formula; symmetry; system; theory; result
kotulskite (palladium monotelluride); P63/mmc; -0.75% [0001] uniaxial strain; HISS; lowest optical phonon at the zone centre (negative if imaginary) 76.40 cm⁻¹
Au3In; Pm-3m; -; DFT-HSE06; lowest optical phonon at the zone centre (negative if imaginary) 52.55 cm⁻¹
ZrTi3Si4; Cm; -; DFT-PBEsol; lowest optical phonon at the zone centre (negative if imaginary) 157.2 cm⁻¹
KHI2; I4/mcm; -1.5% equibiaxial strain in (001); vdW-DF3-opt1; lowest optical phonon at the zone centre (negative if imaginary) 27.76 cm⁻¹
InAlSe3; C2/m; -; HSE06+D3(BJ); lowest optical phonon at the zone centre (negative if imaginary) 40.63 cm⁻¹
MgTi4AlC2; P-6m2; -; MACE-MPA-0 (machine-learned potential); lowest optical phonon at the zone centre (negative if imaginary) 72.05 cm⁻¹
SnWMoS6; Cm; -; r2SCAN+rVV10; lowest optical phonon at the zone centre (negative if imaginary) 42.85 cm⁻¹
Al2AsSb; I-42d; +2.4% equibiaxial strain in (001); DFT-PBEsol; "lowest optical phonon at the zone centre (negative if imaginary) 75.34 cm⁻¹; mean lattice thermal conductivity at 300 K 28.06 W/(m K); lattice thermal conductivity across the c axis at 300 K 29.23 W/(m K); lattice thermal conductivity along the c axis at 300 K 25.72 W/(m K); mean lattice thermal conductivity at 300 K with a single isotope of each element 28.49 W/(m K)"